Relaxed structures from a DFT study of a Ge vacancy near the interface of SiO2 on Si0.75Ge0.25(001) strained to Si

They can include metastable forms and reference structures, such as a clean host or a free molecule. Learned potentials proposed many of the starting structures, and made any amorphous part.

A periodic cell (Ge19H6O69Si113, charge -2), relaxed in r2SCAN:
207
Lattice="10.8886 0 0 0 10.8886 0 0.5327 0.1803 30.2467" pbc="T T T"
O 2.782 8.236 0.122
O 8.245 2.774 0.332
Si 1.636 7.132 0.584
Si 3.905 9.352 0.62
Si 4.386 4.083 0.666
Si 1.244 1.353 0.754
Si 7.479 7.408 0.805
Si 9.125 9.17 0.788
Si 7.148 1.685 0.927
Si 9.237 3.905 1.027
Si 2.803 5.428 1.803
Si 5.554 8.206 1.91
Si 2.8 0.064 1.972
Si 0.07 8.197 1.974
Si 8.245 0.016 2.139
Si 10.854 2.669 2.194
Si 8.004 5.566 2.249
Si 5.645 2.993 2.292
Si 4.42 6.555 3.198
Si 4.202 1.416 3.316
Si 1.512 4.069 3.302
Si 1.504 9.501 3.329
Si 9.657 6.8 3.382
Si 6.847 9.521 3.412
Si 9.503 1.395 3.565
Si 6.215 4.806 3.947
Si 2.992 8.042 4.587
Si 2.904 2.766 4.713
Ge 0.129 5.391 4.738
Si 8.288 8.158 4.738
Si 8.103 2.947 4.78
Ge 0.11 10.831 4.792
Ge 5.514 10.909 4.771
Si 4.467 4.096 5.888
Ge 6.889 6.566 5.884
Ge 1.549 1.361 6.108
Ge 1.602 6.772 6.074
Si 4.201 9.426 6.087
Ge 6.978 1.377 6.165
Si 9.667 4.006 6.158
Si 9.643 9.448 6.155
Si 3.031 5.36 7.368
Si 5.62 8.049 7.377
Si 0.165 2.684 7.517
Si 5.553 2.726 7.48
Si 8.323 5.418 7.453
Si 0.171 8.105 7.47
Si 2.883 10.812 7.471
Si 8.333 10.838 7.518
Si 4.22 1.335 8.809
Si 1.615 4.034 8.778
Si 6.983 4.04 8.828
Si 9.688 6.749 8.817
Si 4.25 6.776 8.815
Si 6.946 9.432 8.794
Si 1.513 9.469 8.838
Si 9.671 1.335 8.881
Si 2.92 2.691 10.209
Si 8.324 2.712 10.243
Ge 0.184 5.355 10.175
Ge 5.606 5.392 10.222
Si 2.893 8.143 10.205
Si 8.334 8.114 10.164
Ge 5.564 10.836 10.181
Ge 11.027 10.816 10.249
Ge 1.563 1.336 11.628
Ge 6.914 1.358 11.637
Si 4.251 4.026 11.635
Si 9.703 4.031 11.633
Ge 1.545 6.748 11.615
Ge 7.004 6.786 11.639
Si 9.62 9.431 11.597
Si 4.198 9.52 11.62
Si 5.582 8.192 12.948
Si 8.251 10.782 12.943
Si 11.065 2.682 12.997
Si 2.941 5.388 13.017
Si 8.37 5.391 13.037
Si 10.963 8.063 12.958
Si 5.561 2.734 13.105
Si 2.888 10.862 13.079
Si 9.631 1.254 14.207
Si 4.287 6.849 14.328
Si 1.438 9.4 14.27
Si 1.578 4.021 14.362
Si 7.002 4.094 14.445
Si 6.896 9.489 14.387
Si 4.203 1.384 14.516
Si 9.662 6.767 14.454
Si 10.908 10.712 15.55
Si 8.388 2.613 15.656
Si 2.816 8.12 15.661
Ge 11.111 5.38 15.769
Ge 5.788 5.696 15.8
Si 8.271 8.172 15.776
Si 3.037 2.936 15.906
Ge 5.599 10.885 15.867
O 1.066 0.826 16.324
Si 10.083 3.595 16.932
Si 4.222 4.567 17.042
Si 9.419 9.715 17.05
Si 7.315 1.133 17.119
Si 1.824 6.539 17.091
Si 3.967 9.58 17.05
Si 0.81 1.988 17.42
O 2.323 2.594 17.413
Ge 6.93 7.144 17.489
O 3.044 5.574 17.622
O 8.385 10.874 17.627
H 3.041 10.504 17.765
O 5.03 3.951 18.325
H 9.647 3.971 18.292
O 6.826 1.987 18.433
O 1.104 7.163 18.422
O 10.006 8.937 18.382
Si 5.322 8.534 18.588
O 11.203 1.252 18.779
Si 6.33 3.382 19.087
Si 10.636 7.649 19.144
O 7.555 4.452 19.163
O 9.584 6.403 19.211
Si 7.998 6.014 19.387
O 5.915 9.83 19.443
O 4.709 7.529 19.753
Si 10.911 1.251 20.358
O 5.843 3.092 20.59
O 11.044 8.138 20.637
O 9.321 1.194 20.727
O 0.665 2.599 20.949
Si 5.618 10.4 20.931
O 4.628 0.785 20.997
O 7.728 6.309 20.985
O 0.686 10.779 20.955
O 3.255 2.979 21.248
Si 4.528 7.67 21.36
Si 4.712 2.339 21.454
O 7.019 10.89 21.546
Si 10.916 9.438 21.589
O 1.582 4.966 21.666
O 3.01 7.27 21.748
Si 8.571 0.255 21.832
Si 1.786 3.35 21.825
O 4.907 9.199 21.768
O 9.334 9.714 21.834
O 5.485 6.669 22.183
Si 6.984 6.127 22.421
Si 2.295 6.087 22.591
O 6.936 4.578 22.914
O 5.208 2.514 22.986
O 0.758 9.177 22.996
O 8.692 0.954 23.274
O 1.552 2.825 23.334
O 3.414 5.274 23.429
O 7.654 7.013 23.604
O 1.264 6.709 23.658
Si 6.158 3.501 23.857
H 1.908 3.296 24.093
Si 0.615 8.092 24.184
O 9.96 7.811 24.477
Si 8.08 1.226 24.741
O 7.186 2.575 24.685
O 5.248 4.307 24.924
Si 8.535 7.26 24.948
Si 3.889 5.173 24.967
O 7.194 10.828 25.206
O 1.334 8.633 25.501
O 4.152 6.649 25.552
O 9.344 1.483 25.708
O 2.67 4.41 25.722
O 8.69 5.838 25.716
O 7.924 8.39 25.944
O 5.434 8.927 26.098
H 2.818 10.589 26.087
Si 6.9 9.617 26.26
O 0.761 2.722 26.381
Si 4.547 7.71 26.723
Si 2.109 9.447 26.672
Si 10.152 2.273 26.861
Si 1.996 3.598 26.96
O 9.337 3.642 27.186
Si 8.957 5.224 27.202
O 3.193 8.391 27.292
O 3.138 2.634 27.56
O 5.28 4.194 27.651
O 1.035 9.989 27.746
O 7.014 10.274 27.742
O 10.204 6.064 27.829
O 5.374 6.863 27.832
O 5.398 1.47 27.911
O 7.593 5.407 28.034
O 10.316 1.227 28.083
O 1.491 4.612 28.095
Si 4.594 2.835 28.244
Si 6.018 5.465 28.373
Si 6.146 0.307 28.783
Si 11.012 10.823 28.804
Si 11.359 5.597 28.887
O 9.916 9.823 29.446
O 1.367 6.809 29.458
O 5.067 10.223 29.496
H 7.803 7.29 29.61
O 7.062 1.092 29.846
O 4.483 3.077 29.831
O 1.025 0.442 30.024
O 10.588 4.81 30.046
O 5.787 5.333 29.963
H 2.351 2.533 30.09

A periodic cell (Ge19H6O69Si113, charge -4), relaxed in r2SCAN:
207
Lattice="10.8886 0 0 0 10.8886 0 0.5327 0.1803 30.2467" pbc="T T T"
O 2.789 8.233 0.097
O 8.341 2.706 0.255
Si 1.651 7.129 0.608
Si 3.931 9.317 0.647
Si 4.412 4.148 0.728
Si 1.312 1.317 0.774
Si 7.453 7.394 0.805
Si 9.135 9.13 0.802
Si 7.217 1.642 0.862
Si 9.432 3.796 0.875
Si 2.802 5.468 1.856
Si 2.854 0.058 2.014
Si 8.319 5.525 2.008
Si 0.11 8.229 1.996
Si 5.521 8.152 1.962
Si 8.24 10.858 2.138
Si 10.924 2.613 2.221
Si 5.741 2.935 2.221
Si 1.538 4.07 3.33
Si 4.317 6.594 3.334
Si 4.246 1.459 3.362
Si 9.707 6.818 3.387
Si 6.834 9.482 3.423
Si 1.494 9.555 3.377
Si 9.587 1.269 3.545
Si 6.957 4.427 3.641
Si 2.923 8.093 4.577
Si 8.291 2.802 4.759
Si 2.986 2.87 4.772
Ge 0.14 5.39 4.757
Si 8.172 8.011 4.751
Ge 5.51 10.886 4.787
Ge 0.101 10.787 4.866
Ge 6.597 6.246 5.735
Si 4.435 4.318 6.014
Ge 1.565 1.403 6.096
Ge 1.567 6.81 6.106
Si 4.161 9.423 6.107
Si 9.538 9.383 6.124
Ge 6.928 1.416 6.162
Si 9.676 4.019 6.189
Si 5.578 7.998 7.349
Si 8.22 5.398 7.402
Si 0.151 2.674 7.536
Si 5.496 2.784 7.482
Si 2.913 5.373 7.472
Si 10.977 8.109 7.481
Si 2.848 10.83 7.472
Si 8.268 10.823 7.496
Si 4.197 1.344 8.805
Si 1.53 4.041 8.845
Si 6.961 4.023 8.846
Si 9.596 6.722 8.788
Si 4.197 6.797 8.842
Si 6.867 9.405 8.763
Si 1.469 9.47 8.829
Si 9.629 1.31 8.865
Si 8.274 8.112 10.141
Si 2.891 2.696 10.216
Ge 5.567 5.392 10.222
Ge 10.967 5.357 10.193
Si 2.841 8.149 10.22
Ge 5.525 10.817 10.167
Si 8.29 2.682 10.251
Ge 10.989 10.81 10.251
Ge 1.529 1.338 11.629
Ge 6.858 1.336 11.63
Si 4.215 4.03 11.648
Ge 1.478 6.746 11.611
Ge 6.963 6.791 11.645
Si 9.569 9.421 11.585
Si 4.152 9.526 11.626
Si 9.643 4.015 11.653
Si 8.208 10.776 12.936
Si 11.036 2.687 13.002
Si 2.892 5.401 13.009
Si 8.319 5.382 13.046
Si 10.909 8.064 12.962
Si 5.538 8.197 12.951
Si 5.532 2.728 13.104
Si 2.852 10.869 13.088
Si 9.604 1.244 14.196
Si 4.242 6.846 14.314
Si 1.399 9.399 14.272
Si 1.556 4.026 14.367
Si 6.949 4.075 14.43
Si 6.864 9.486 14.395
Si 4.172 1.398 14.521
Si 9.612 6.766 14.459
Si 10.88 10.716 15.549
Si 8.359 2.612 15.625
Si 2.797 8.127 15.652
Ge 11.083 5.39 15.771
Ge 5.796 5.735 15.77
Si 8.241 8.177 15.795
Si 3.03 2.964 15.912
Ge 5.574 10.9 15.871
O 1.037 0.826 16.335
Si 10.045 3.597 16.917
Si 4.232 4.605 17.025
Si 7.303 1.153 17.112
Si 1.816 6.547 17.078
Si 3.956 9.577 17.055
Si 9.391 9.727 17.051
Si 0.789 2.007 17.408
O 2.298 2.614 17.415
Ge 6.919 7.177 17.531
O 3.035 5.588 17.625
O 8.37 10.897 17.645
H 3.032 10.496 17.782
O 5.031 3.994 18.33
H 9.596 3.96 18.278
O 6.839 2.032 18.427
O 1.112 7.186 18.419
O 10.005 8.963 18.392
Si 5.337 8.565 18.597
O 11.21 1.28 18.792
Si 6.331 3.422 19.08
Si 10.64 7.667 19.129
O 7.545 4.499 19.215
O 9.603 6.412 19.211
Si 8.004 6.068 19.391
O 5.878 9.883 19.47
O 4.728 7.564 19.78
Si 10.912 1.272 20.361
O 5.84 3.095 20.583
O 11.058 8.151 20.629
O 9.322 1.209 20.735
O 0.654 2.618 20.975
O 7.785 6.367 21.008
Si 5.615 10.424 20.966
O 0.684 10.8 20.972
O 4.615 0.799 21.073
O 3.254 3.001 21.249
Si 4.562 7.686 21.38
Si 4.714 2.368 21.464
Si 10.917 9.445 21.578
O 7.02 10.924 21.575
O 1.59 4.987 21.679
Si 8.581 0.263 21.833
Si 1.788 3.367 21.832
O 3.04 7.29 21.769
O 4.94 9.209 21.818
O 9.331 9.715 21.821
O 5.518 6.674 22.195
Si 7.027 6.147 22.42
Si 2.329 6.098 22.596
O 7.011 4.583 22.877
O 5.211 2.578 22.996
O 0.752 9.173 22.991
O 8.742 0.94 23.284
O 1.569 2.846 23.344
O 3.466 5.275 23.398
O 7.671 7.013 23.633
O 1.315 6.717 23.683
Si 6.219 3.532 23.835
H 2.016 3.267 24.087
Si 0.639 8.097 24.188
O 9.992 7.786 24.495
Si 8.106 1.219 24.74
O 7.224 2.576 24.657
O 5.363 4.393 24.904
Si 3.937 5.144 24.935
Si 8.558 7.258 24.971
O 7.193 10.829 25.177
O 1.354 8.67 25.492
O 2.778 4.217 25.59
O 4.073 6.61 25.581
O 9.352 1.472 25.729
O 8.706 5.846 25.753
O 7.949 8.409 25.941
O 5.438 8.879 26.007
H 2.824 10.623 26.096
Si 6.883 9.609 26.222
O 0.764 2.732 26.413
Si 4.54 7.7 26.699
Si 2.12 9.474 26.677
Si 10.158 2.268 26.89
Si 2.034 3.611 26.908
O 9.331 3.635 27.184
Si 8.948 5.215 27.239
O 3.215 8.422 27.28
O 3.098 2.666 27.655
O 5.234 4.213 27.671
O 1.041 9.998 27.746
O 6.942 10.265 27.695
O 1.603 4.859 27.811
O 5.393 6.877 27.798
O 10.159 6.057 27.916
O 5.364 1.494 27.951
O 7.567 5.372 28.038
O 10.325 1.216 28.099
Si 4.572 2.86 28.314
Si 5.997 5.478 28.384
Si 6.126 0.301 28.781
Si 0.549 5.58 28.823
Si 11.025 10.814 28.834
O 1.328 6.812 29.492
O 9.931 9.805 29.453
O 5.054 10.233 29.51
H 7.755 7.344 29.597
O 7.141 1.043 29.772
O 10.884 4.464 29.829
O 4.511 3.121 29.894
O 1.052 0.428 30.037
O 5.769 5.391 29.97
H 2.39 2.494 30.09

A periodic cell (Ge19H6O69Si113, charge -3, net moment 1 μB), relaxed in r2SCAN:
207
Lattice="10.8886 0 0 0 10.8886 0 0.5327 0.1803 30.2467" pbc="T T T"
O 2.822 8.217 0.129
O 8.344 2.713 0.247
Si 1.679 7.118 0.629
Si 4.424 4.127 0.7
Si 3.946 9.324 0.655
Si 1.309 1.307 0.761
Si 7.255 1.599 0.822
Si 7.466 7.39 0.807
Si 9.154 9.119 0.806
Si 9.442 3.79 0.871
Si 2.84 5.441 1.884
Si 2.842 0.047 2.009
Si 8.337 5.528 2.006
Si 0.11 8.196 2
Si 5.576 8.213 1.969
Si 5.72 2.834 2.141
Si 8.27 10.856 2.139
Si 0.046 2.612 2.215
Si 1.521 4.077 3.341
Si 4.282 6.741 3.331
Si 4.236 1.422 3.358
Si 9.668 6.853 3.419
Si 1.47 9.56 3.373
Si 6.974 4.276 3.515
Si 6.896 9.49 3.458
Si 9.602 1.285 3.555
Si 2.893 8.161 4.644
Si 2.933 2.812 4.75
Si 8.3 2.794 4.791
Ge 0.121 5.416 4.757
Si 8.075 7.924 4.84
Ge 5.523 10.879 4.79
Ge 10.97 10.782 4.88
Ge 5.869 5.881 5.048
Ge 1.53 1.396 6.116
Si 4.309 4.203 6.072
Ge 1.541 6.828 6.123
Si 9.507 9.363 6.104
Ge 6.929 1.409 6.173
Si 9.599 4.13 6.207
Si 4.223 9.415 6.151
Si 8.13 5.6 7.39
Si 5.687 7.951 7.37
Si 10.996 2.731 7.526
Si 5.541 2.796 7.512
Si 2.897 5.425 7.508
Si 10.962 8.139 7.493
Si 2.868 10.842 7.497
Si 8.279 10.824 7.503
Si 4.2 1.378 8.824
Si 6.985 4.117 8.832
Si 9.604 6.745 8.817
Si 6.874 9.436 8.799
Si 1.466 9.492 8.838
Si 9.617 1.343 8.864
Si 1.517 4.061 8.854
Si 4.226 6.84 8.853
Si 2.884 2.723 10.231
Si 8.284 2.736 10.24
Ge 5.564 5.417 10.241
Ge 10.992 5.396 10.223
Si 8.293 8.147 10.169
Si 2.845 8.179 10.229
Ge 5.536 10.871 10.2
Ge 10.987 10.845 10.252
Ge 1.528 1.357 11.639
Ge 1.504 6.777 11.637
Ge 6.968 6.816 11.65
Si 9.585 9.455 11.605
Si 4.159 9.557 11.632
Ge 6.883 1.39 11.654
Si 9.65 4.046 11.656
Si 4.218 4.055 11.66
Si 11.034 2.707 13.011
Si 2.908 5.42 13.035
Si 10.927 8.091 12.976
Si 5.548 8.224 12.956
Si 8.22 10.808 12.954
Si 5.532 2.761 13.125
Si 8.327 5.415 13.055
Si 2.854 10.89 13.097
Si 9.606 1.273 14.22
Si 4.262 6.877 14.339
Si 1.41 9.421 14.286
Si 1.55 4.046 14.376
Si 6.87 9.512 14.397
Si 4.176 1.408 14.531
Si 6.968 4.118 14.463
Si 9.632 6.788 14.465
Si 10.888 10.737 15.562
Si 8.364 2.637 15.665
Si 2.798 8.148 15.675
Ge 11.084 5.405 15.786
Ge 5.767 5.73 15.814
Si 8.254 8.201 15.784
Si 3.018 2.965 15.917
Ge 5.575 10.908 15.881
O 1.055 0.846 16.334
Si 10.062 3.612 16.945
Si 7.297 1.154 17.125
Si 4.204 4.596 17.052
Si 1.81 6.561 17.092
Si 3.955 9.597 17.075
Si 9.4 9.742 17.061
Si 0.797 2.01 17.424
O 2.306 2.621 17.429
Ge 6.923 7.174 17.494
O 3.023 5.595 17.642
O 8.366 10.898 17.647
H 3.034 10.513 17.808
O 5.01 3.976 18.34
H 9.636 3.97 18.314
O 6.811 2.01 18.443
O 1.102 7.2 18.425
O 9.988 8.965 18.4
Si 5.334 8.559 18.598
O 11.203 1.263 18.786
Si 6.316 3.408 19.087
Si 10.628 7.67 19.139
O 7.54 4.48 19.169
O 9.587 6.415 19.197
Si 7.996 6.042 19.37
O 5.923 9.853 19.466
O 4.748 7.543 19.774
Si 10.912 1.26 20.361
O 5.841 3.112 20.596
O 11.042 8.143 20.639
O 9.322 1.198 20.732
O 4.636 0.798 21.027
O 0.657 2.611 20.956
O 7.751 6.344 20.974
Si 5.63 10.416 20.953
O 0.687 10.789 20.966
O 3.254 2.985 21.246
Si 4.564 7.681 21.376
Si 4.716 2.358 21.46
Si 10.921 9.44 21.589
O 7.027 10.911 21.58
O 1.591 4.978 21.663
O 3.041 7.279 21.747
Si 8.586 0.259 21.842
Si 1.786 3.359 21.824
O 4.928 9.212 21.795
O 9.338 9.713 21.84
O 5.525 6.689 22.209
Si 7.026 6.13 22.41
Si 2.331 6.088 22.58
O 6.996 4.568 22.866
O 5.212 2.548 22.993
O 0.771 9.17 22.992
O 8.744 0.95 23.285
O 1.556 2.839 23.333
O 3.473 5.266 23.377
O 7.714 6.981 23.608
O 1.326 6.71 23.673
Si 6.212 3.516 23.831
H 2.002 3.256 24.08
Si 0.659 8.09 24.187
O 10.012 7.787 24.5
Si 8.103 1.214 24.741
O 7.219 2.57 24.662
O 5.353 4.376 24.896
Si 3.931 5.133 24.917
Si 8.58 7.241 24.958
O 7.193 10.816 25.164
O 1.38 8.661 25.489
O 2.763 4.213 25.568
O 4.065 6.594 25.574
O 9.342 1.465 25.74
O 8.738 5.836 25.754
O 7.945 8.387 25.916
O 5.435 8.858 25.984
H 2.838 10.619 26.117
Si 6.881 9.586 26.195
O 0.769 2.71 26.407
Si 4.543 7.682 26.687
Si 2.135 9.462 26.684
Si 10.163 2.255 26.892
Si 2.041 3.591 26.888
O 9.353 3.63 27.199
Si 8.976 5.212 27.243
O 3.228 8.408 27.289
O 3.123 2.646 27.611
O 5.274 4.19 27.66
O 6.938 10.229 27.676
O 1.623 4.826 27.817
O 5.403 6.858 27.783
O 1.05 9.974 27.756
O 10.19 6.051 27.927
O 5.38 1.477 27.96
O 7.594 5.38 28.043
O 10.335 1.2 28.101
Si 4.583 2.846 28.29
Si 6.019 5.466 28.369
Si 6.151 0.275 28.764
Si 0.58 5.56 28.826
Si 11.027 10.795 28.831
O 1.385 6.764 29.519
O 9.932 9.788 29.455
O 5.085 10.226 29.529
H 7.743 7.352 29.603
O 7.2 0.999 29.733
O 10.903 4.459 29.841
O 4.473 3.13 29.867
O 5.778 5.377 29.958
O 1.041 0.405 30.05
H 2.38 2.474 30.064

A periodic cell (Ge19H6O69Si113, charge -2), relaxed in r2SCAN:
207
Lattice="10.8886 0 0 0 10.8886 0 0.5327 0.1803 30.2467" pbc="T T T"
O 2.726 8.254 0.197
O 8.266 2.777 0.29
Si 1.261 1.347 0.745
Si 4.377 4.146 0.695
Si 1.586 7.141 0.667
Si 3.887 9.351 0.663
Si 7.195 1.64 0.847
Si 7.417 7.428 0.814
Si 9.11 9.154 0.802
Si 9.376 3.843 0.907
Si 2.763 5.441 1.869
Si 2.799 0.092 1.992
Si 5.529 8.239 1.979
Si 8.252 0.014 2.134
Si 8.267 5.589 2.067
Si 10.9 8.224 2.073
Si 10.885 2.648 2.208
Si 5.66 2.882 2.173
Si 4.172 6.774 3.29
Si 4.171 1.465 3.352
Si 1.437 4.119 3.355
Si 1.435 9.603 3.362
Si 6.825 9.592 3.438
Si 9.54 6.894 3.548
Si 9.56 1.344 3.565
Si 6.924 4.316 3.563
Si 2.858 8.208 4.638
Si 2.844 2.809 4.734
Ge 5.461 0.058 4.786
Si 8.264 2.837 4.835
Ge 10.958 5.463 4.806
Ge 0.085 10.852 4.856
Ge 5.559 5.755 5.002
Si 8.005 8.19 4.963
Si 4.203 4.119 6.135
Ge 1.552 6.843 6.134
Si 4.364 9.3 6.096
Ge 1.537 1.377 6.153
Ge 6.924 1.403 6.189
Si 9.578 9.479 6.176
Si 9.55 4.182 6.253
Si 6.202 7.59 6.854
Si 5.551 2.775 7.538
Si 2.901 5.448 7.549
Si 8.078 5.653 7.538
Si 10.993 8.147 7.514
Si 2.959 10.759 7.465
Si 10.997 2.755 7.553
Si 8.306 10.871 7.558
Si 4.443 6.835 8.68
Si 6.946 9.297 8.662
Si 4.229 1.32 8.82
Si 1.541 9.468 8.837
Si 9.669 1.352 8.9
Si 1.549 4.047 8.873
Si 6.987 4.075 8.895
Si 9.664 6.752 8.872
Si 2.99 8.127 10.126
Ge 5.597 10.759 10.108
Si 2.924 2.685 10.229
Ge 5.573 5.409 10.249
Ge 11.041 5.369 10.247
Si 8.342 8.156 10.183
Ge 11.053 10.822 10.249
Si 8.332 2.713 10.272
Ge 1.567 1.34 11.647
Ge 6.913 1.316 11.608
Ge 1.602 6.77 11.585
Ge 7.007 6.802 11.639
Si 9.647 9.445 11.611
Si 4.211 9.519 11.597
Si 4.251 4.024 11.656
Si 9.685 4.037 11.681
Si 11.005 8.07 12.948
Si 5.588 8.203 12.948
Si 8.267 10.787 12.948
Si 11.07 2.688 13.019
Si 2.946 5.393 13.026
Si 5.572 2.713 13.094
Si 8.359 5.41 13.059
Si 2.906 10.86 13.074
Si 9.637 1.259 14.221
Si 4.297 6.857 14.33
Si 1.459 9.404 14.277
Si 1.585 4.031 14.375
Si 7.002 4.09 14.447
Si 9.687 6.778 14.448
Si 6.909 9.493 14.387
Si 4.216 1.382 14.517
Si 10.923 10.715 15.553
Si 8.398 2.623 15.666
Si 2.834 8.125 15.671
Ge 11.118 5.389 15.782
Ge 5.793 5.7 15.8
Si 8.292 8.18 15.771
Si 3.05 2.939 15.908
Ge 5.615 10.888 15.872
O 1.079 0.831 16.328
Si 10.094 3.6 16.944
Si 4.232 4.571 17.046
Si 7.33 1.137 17.124
Si 1.839 6.543 17.096
Si 3.988 9.585 17.06
Si 9.434 9.72 17.052
Si 0.825 1.992 17.424
O 2.337 2.597 17.418
Ge 6.949 7.15 17.479
O 3.053 5.572 17.633
O 8.402 10.88 17.633
H 3.063 10.508 17.778
O 5.044 3.953 18.327
H 9.664 3.967 18.308
O 6.842 1.99 18.442
O 1.126 7.174 18.429
O 10.02 8.942 18.387
Si 5.354 8.546 18.591
O 0.335 1.25 18.785
Si 6.345 3.388 19.086
Si 10.653 7.653 19.143
O 7.569 4.46 19.166
O 9.605 6.404 19.204
Si 8.017 6.023 19.372
O 5.943 9.841 19.453
O 4.751 7.535 19.758
Si 10.924 1.254 20.362
O 5.859 3.101 20.592
O 11.056 8.138 20.64
O 9.332 1.197 20.731
Si 5.635 10.414 20.938
O 4.641 0.796 21.005
O 0.67 2.606 20.951
O 7.749 6.333 20.97
O 0.693 10.782 20.97
O 3.265 2.991 21.233
Si 4.722 2.354 21.45
Si 4.558 7.68 21.361
Si 10.921 9.437 21.589
O 7.028 10.913 21.568
O 1.591 4.976 21.664
O 3.036 7.279 21.736
Si 8.587 0.258 21.835
Si 1.798 3.358 21.818
O 4.925 9.21 21.774
O 9.336 9.71 21.827
O 5.516 6.687 22.195
Si 7.016 6.135 22.406
Si 2.325 6.093 22.577
O 6.979 4.578 22.879
O 5.21 2.545 22.986
O 0.75 9.17 23.004
O 8.734 0.941 23.286
O 1.576 2.833 23.328
O 3.463 5.275 23.386
O 7.694 6.999 23.602
O 1.32 6.715 23.671
Si 6.194 3.518 23.833
H 1.996 3.273 24.075
Si 0.64 8.085 24.193
O 9.997 7.767 24.515
Si 8.095 1.225 24.737
O 7.21 2.578 24.661
O 5.322 4.359 24.908
Si 3.918 5.151 24.925
Si 8.551 7.249 24.957
O 7.186 10.835 25.188
O 1.351 8.655 25.505
O 2.732 4.275 25.607
O 4.079 6.616 25.571
O 9.337 1.484 25.735
O 8.675 5.841 25.759
O 7.929 8.4 25.924
O 5.42 8.889 26.014
H 2.814 10.621 26.113
Si 6.873 9.605 26.212
O 0.742 2.755 26.428
Si 4.529 7.702 26.694
Si 2.113 9.466 26.684
Si 10.137 2.278 26.892
Si 2.014 3.63 26.913
O 9.313 3.642 27.217
Si 8.936 5.224 27.242
O 3.207 8.415 27.299
O 3.096 2.671 27.622
O 5.259 4.199 27.68
O 6.929 10.246 27.703
O 5.379 6.876 27.802
O 1.038 9.99 27.768
O 1.597 4.833 27.892
O 10.161 6.072 27.903
O 5.342 1.479 27.972
O 10.309 1.219 28.105
O 7.573 5.4 28.079
Si 4.558 2.857 28.294
Si 5.994 5.484 28.38
Si 6.115 0.282 28.775
Si 0.524 5.599 28.839
Si 11.003 10.812 28.824
O 1.304 6.817 29.548
O 9.911 9.799 29.458
O 5.051 10.217 29.536
H 7.706 7.348 29.619
O 7.128 1.026 29.777
O 4.45 3.131 29.88
O 10.81 4.544 29.883
H 2.318 2.52 30.046
O 5.733 5.401 29.973
O 0.996 0.427 30.064
